Calculated properties

Ag3Mg6ZnAl2Te12 (space group I-42m, no. 121); r²SCAN; bulk modulus K: 41 GPa
Sr15Ti16SnO48 (space group R3, no. 146); HSE06; calculated bandgap: 2.89 eV
Pt5Cd2AlSi7 (space group Imm2, no. 44); r²SCAN; bulk modulus K: 146 GPa
MnPd4 (space group I4/m), neutral Mn vacancy; r²SCAN; total magnetic moment change ΔM upon vacancy formation: 6.52 μ_B
HgCdBe3Se5 (space group P21, no. 4); r²SCAN; electronic part of the relative permittivity at the r²SCAN level: 6.58
MgRh3B (space group Pm-3m), (110) surface; r2SCAN+rVV10; work function: 4.50 eV
ZrPdSb (space group Pnma, no. 62); r²SCAN; net magnetic moment μ: 0.00 μ_B/atom
γ-Ca2SiO4 (space group Pnma), (100) surface; r²SCAN; ionization energy: 4.55 eV